DFT results

[DFT (r2SCAN)] perovskite yttrium orthoscandate: density = 4.93 g/cm³, energy above competing phases = 15 meV/atom, cohesive energy = 7.19 eV/atom; vs experiment: density = 4.931 g/cm³ (perovskite, from unit-cell volume)
[rev-vdW-DF2] NbMoTe2Se2 (space group P-6m2): density = 7.20 g/cm³, energy above competing phases = 2 meV/atom, states at Fermi level = 0.52 per eV per atom
[r2SCAN+rVV10] Ba3ZrTi2O9 (space group Cm): density = 6.18 g/cm³, energy above competing phases = 3 meV/atom, cohesive energy = 6.75 eV/atom
[DFT (r2SCAN)] cubic titanium(II) hydride: density = 3.87 g/cm³, energy above competing phases = -60 meV/atom, cohesive energy = 3.66 eV/atom, states at Fermi level = 0.50 per eV per atom; vs experiment: density = 3.752 g/cm³ (fcc); TiH2 (phase not stated): cohesive energy = 3.59 eV per atom